Calculated properties

HSE06 gives the (Ti_Mg + V_O) complex in MgO (Fm-3m) (charge 0, spin 1, about C4v symmetry, nucleus: Mg with 5 O at 2.09 to 2.12 Å, 2.9 Å from the atom with the most spin, mean of 4 alike) (remark: the isotropic part lacks core polarization) an isotropic ²⁵Mg hyperfine coupling a of -1.52 MHz and an axial ²⁵Mg hyperfine coupling b (A∥ = a + 2b) of -0.46 MHz.

PBEsol on HSE06 geometries gives B on C's site next to Mg on C's site in C (Fd-3m) (charge +1, spin 1, about C3v symmetry, nucleus: Mg with 1 B at 1.87 Å and 11 C at 1.92 to 2.57 Å, part of the defect, 1.92 Å from the atom with the most spin) (remark: the isotropic part lacks core polarization) an isotropic ²⁵Mg hyperfine coupling a of 8.19 MHz and an axial ²⁵Mg hyperfine coupling b (A∥ = a + 2b) of 2.23 MHz.